1. a-InGaZnO4 cooled at a rate of 270 × 10¹² K/s, O atom (bonded to 2 In and 1 Ga at 1.83 to 2.12 Å), undefected host, quenched structure no. 2: r²SCAN (remark: such values missed their lab check; a learned potential made the glass) ¹⁷O quadrupole coupling constant (C_Q) 4.68 MHz, EFG tensor asymmetry 0.40